Within PBEsol on rescaled r²SCAN geometries, O hopping between interstitial positions in cubic VC in No. 225 (at the energy minimum O displaces one C atom and sits on its lattice site) (remark: not checked against measurements; run without spin, though r2SCAN would give the crystal moments; a lower path may have been missed) is found to have a migration barrier for diffusion in three dimensions (without zero-point energy) of 3.83 eV and a migration barrier for diffusion in three dimensions (with zero-point energy from r2SCAN) of 3.83 eV.
S hopping between interstitial positions in orthorhombic TiSi$_{2}$ in No. 63 (the diffusing sulfur pushes a host silicon atom off its site and takes its place along the way) was studied in DFT-r2SCAN (remark: not checked against measurements; an unconverged hop may be higher), where its migration barrier for diffusion in three dimensions (without zero-point energy) equals 1.36 eV and its migration barrier for diffusion in three dimensions (with zero-point energy) equals 1.33 eV.
Within PBEsol on rescaled r²SCAN geometries, Br hopping between interstitial positions in tetragonal TiAl$_{3}$ in No. 139 (at the energy minimum Br displaces one Al atom and sits on its lattice site) (remark: not checked against measurements) is found to have a migration barrier for diffusion in three dimensions (without zero-point energy) of 1.22 eV and a migration barrier for diffusion in three dimensions (with zero-point energy from r2SCAN) of 1.22 eV.
B hopping between interstitial positions in hexagonal TaSi$_{2}$ in No. 180 was studied in RPBE on rescaled r²SCAN geometries (remark: not checked against measurements), where its migration barrier for diffusion in three dimensions (without zero-point energy) equals 1.93 eV and its migration barrier for diffusion in three dimensions (with zero-point energy from r2SCAN) equals 1.91 eV.